First-principles data

hexagonal V4SnC2Se [P-6m2] | WC | DOS within ~0.2 eV of EF 0.720 states/eV per atom
Cs2NaZnF6 [Fm-3m], +0.5% biaxial strain in the (111) plane | HSE06 (remark: doubtful: the average over energy may be far from the value at the Fermi level itself, and can even change the other way) | DOS within ~0.2 eV of EF 0.851 states/eV per atom
rhombohedral CuInSn2O6 [R3] | r2SCAN | DOS within ~0.2 eV of EF 0.733 states/eV per atom
Nb3CrN4 [R-3m] | r2SCAN (remark: doubtful) | DOS within ~0.2 eV of EF 0.405 states/eV per atom | largest atomic spin magnetic moment 2.742 μ_B
rhombohedral Zr4SiN5 [R-3m] | r2SCAN | DOS within ~0.2 eV of EF 0.341 states/eV per atom
tetragonal LaZnGa3 [I-4m2], [100]–[001] shear strain: +5.4% | v2-sregTM | DOS within ~0.2 eV of EF 0.252 states/eV per atom
tetragonal CeAsSb [P4/nmm] | HSE06 (remark: doubtful) | DOS within ~0.2 eV of EF 0.270 states/eV per atom
Lu4Sb3Se [Pmm2] | AM05 | DOS within ~0.2 eV of EF 0.324 states/eV per atom
tetragonal W6PtAl [P4/mmm], same cell size and shape as W6PtNi | PBEsol | DOS within ~0.2 eV of EF 0.540 states/eV per atom
tetragonal Co2NbGe2 [P4/mbm] | PBEsol (remark: doubtful) | DOS within ~0.2 eV of EF 0.780 states/eV per atom
trigonal GaBiSe2Te [P3m1] | mBEEF | DOS within ~0.2 eV of EF 0.048 states/eV per atom
RuOCl2 [Immm], at 2 GPa | rVV10 | DOS within ~0.2 eV of EF 0.262 states/eV per atom | average Fermi velocity 6.797 10⁵ m/s